DFT results

formula	space group	functional	mean atoms-in-molecules (AIM) charge on N [e]	mean atoms-in-molecules (AIM) charge on H [e]	mean atoms-in-molecules (AIM) charge on Zn [e]	mean atoms-in-molecules (AIM) charge on C [e]	mean atoms-in-molecules (AIM) charge on O [e]
C34H24N6O10Zn2	No. 2	r2SCAN+rVV10	-1.32	0.18	1.38	0.39	-1.26